DFT results

We ran HSE06 on an N vacancy near the interface of Si3N4 on GaN(1-100) (0.5 Å into the GaN from interface 2, at a site bonded to 3 Ga + 1 Si) (remark: one site in one model; includes a wider rearrangement of the stack; involves a charge at which the stack's own anions bond to each other; not converged with the cell's size; this method missed its lab check) and found that its Fermi level position above the GaN VBM where the stable charge state changes between +3 and +1 is 1.38 eV, its thermodynamic transition level (+3/+1), energy below the conduction band edge of GaN is 1.83 eV, its trap energy E_T − E_V for the +3/+1 transition, with respect to the a-Si3N4 valence band is 0.37 eV and its E_C − E_t (+3/+1, a-Si3N4) is 4.07 eV.

We ran HISS on a Ga vacancy near the interface of SiO2 on the polar faces of GaN (3.9 Å into the GaN from interface 2, the N face, (000-1), of GaN against SiO2, at a site bonded to 4 N) (remark: one site in one model; the same calculation in HSE06 missed its lab check) and found that its Fermi level position above the GaN VBM where the stable charge state changes between 0 and -1 is 1.69 eV and its Fermi level position above the GaN VBM where the stable charge state changes between -1 and -2 is 2.20 eV.